Calculations on Al-N bond breaking by H2O, with assistance from NH$_3$, in the water-solvated Al(OH)$_2$(H$_2$O)-NHAl(OH)$_2$(H$_2$O) cluster model of AlN (hydrolysis in 1 M etchant with 3 extra explicit solvent waters) with PBE0-D3(BJ)/SMD//B3LYP-D4 (remark: this method missed its lab check; includes the metal's uptake of water; the metal may hold too few waters; forms with a further bridge, which can be much lower, were left out) yield a transition-state Gibbs energy with respect to the separated reactants (Al–N scission, 25 °C) of 19.8 kJ mol⁻¹.
Calculations on Ti silicate Ti-O scission by OH⁻ (Ti(OH)$_3$-OSi(OH)$_3$ cluster, aqueous phase) (hydrolysis in 1 M etchant with 3 extra explicit solvent waters) with r2SCAN-D4/SMD//B3LYP-D4 (remark: this method missed its lab check; the vibrations don't confirm a saddle; includes the metal's uptake of water; the metal may hold too few waters; forms with a further bridge, which can be much lower, were left out) yield a transition-state Gibbs energy with respect to the separated reactants (Ti–O scission, 25 °C) of -23.4 kJ mol⁻¹.
With LC-ωPBE-D3(BJ)/SMD//B3LYP-D4, we obtain for the aqueous oxidation of the Ge-Ge bond of GeH3-GeH3 (a cluster model of germanium) by H2O2 (3 further explicit waters, etchant at 1 mol/L, one-step oxidation) (remark: this method missed its lab check) a ΔG$_{TS}$ relative to separated reactants, 2 Ge-O bond formations, Ge-Ge scission and O-O scission, 25 °C of 195.5 kJ mol⁻¹.
Calculations on the aqueous cleavage of the Sn-O bond of Sn(CH3)2(OH)-OSn(OH)2CH3 (a cluster model of a tin-oxo resist) by acid hydrolysis with H3O⁺ (hydrolysis in 1 M etchant with 3 extra explicit solvent waters) with r2SCAN-D4/SMD//B3LYP-D4 (remark: this method missed its lab check; no saddle was found, so a constrained structure stands in for it; includes the metal's uptake of water; the metal may hold too few waters; forms with a further bridge, which can be much lower, were left out) yield a transition-state Gibbs energy with respect to the separated reactants (Sn–O scission, 25 °C) of 1.4 kJ mol⁻¹.
Calculations on the aqueous cleavage of the Ga-O bond of Ga(OH)2(H2O)-OZn(OH)(H2O)2 (a cluster model of an oxide of In, Ga, Zn or Sn, such as IGZO or ITO) by acid hydrolysis with H3O⁺ (hydrolysis in 1 M etchant with 3 extra explicit solvent waters) with PBE0-D3(BJ)/SMD//B3LYP-D4 (remark: this method missed its lab check; includes the metal's uptake of water; the metal may hold too few waters; forms with a further bridge, which can be much lower, were left out) yield a free-energy level of the transition state relative to the separated reactants, Ga-O bond making with Ga-O scission and H transfer, 25 °C of 21.2 kJ mol⁻¹.
With r2SCAN-D4/SMD//B3LYP-D4, we obtain for the aqueous cleavage of the Nb-N bond of NbO(OH)2-NHNbO(OH)2 (a cluster model of the oxidised surface of a nitride of Nb) by OH⁻ (3 further explicit waters, etchant at 1 mol/L, hydrolysis) (remark: this method missed its lab check; includes the metal's uptake of water; the metal may hold too few waters; forms with a further bridge, which can be much lower, were left out) a transition-state Gibbs energy with respect to the separated reactants (Nb–N scission, 25 °C) of -94.2 kJ mol⁻¹ and a relative Gibbs energy of the post-reaction complex (25 °C, separated reactants as zero) of -166.6 kJ mol⁻¹.
Calculations on the wet-etch step in which aqueous OH⁻ breaks the Al-N bond of the AlN cluster model Al(NH$_2$)$_2$(NH$_3$)-NHAl(NH$_2$)$_2$(NH$_3$) (hydrolysis in 1 M etchant with 3 extra explicit solvent waters) with ωB97M-V/SMD//B3LYP-D4 (remark: this method missed its lab check; includes the metal's uptake of water; the metal may hold too few waters; forms with a further bridge, which can be much lower, were left out) yield a transition-state Gibbs energy with respect to the separated reactants (Al–N scission, 25 °C) of -92.1 kJ mol⁻¹ and a relative Gibbs energy of the post-reaction complex (25 °C, separated reactants as zero) of -126.4 kJ mol⁻¹.
Calculations on the aqueous oxidation of the Ge-Ge bond of GeH2-Ge on an edge of a ten-atom cage cut from germanium and capped with H, as on a (100) face (a cluster model of germanium) by H2O2 (3 further explicit waters, etchant at 1 mol/L, one-step oxidation) with ωB97M-V/C-PCM//B3LYP-D4 (remark: this method missed its lab check; probably too high, as this functional overestimates saddles with a long O-O bond) yield a Gibbs energy of the transition state relative to the separated reactants (2 Ge-O bonds form, Ge-Ge breaks, O-O breaks and H transfer, 25 °C) of 179.8 kJ mol⁻¹.